First-principles data

We ran TASK on an Al vacancy near the heterointerface of Al0.5Ga0.5N grown pseudomorphically on GaN(0001) (in Al0.5Ga0.5N, 4.1 Å from interface 1 (GaN (0001), Ga face, against Al0.5Ga0.5N), 4 N first neighbours) (remark: one site in one model; a metastable level in HSE06; the defect moves or rebonds away from this site; not converged with the cell's size; the same calculation in HSE06 missed its lab check) and found that its thermodynamic charge-state transition energy (+3/+2) from the valence band top of GaN is 0.58 eV.

We ran GGA-PBEsol on polar orthorhombic (Pca21) HfO2 with Mg on 6.25% of the cation sites and compensating vacancies on 3.12% of the O sites ((001) film at -2% biaxial strain, one quasi-random Hf30Mg2O62 cell, uniform polarization reversal through the tetragonal structure) (remark: not checked against measurements; the tetragonal structure is distorted) and found that its barrier height for polarization switching is 43.3 meV per formula unit, its energy of the switched state referenced to the as-built state, dopants staying on the same sites is 7.3 meV per formula unit and its Ps = ΔP/2 along the c axis is 51.3 μC/cm².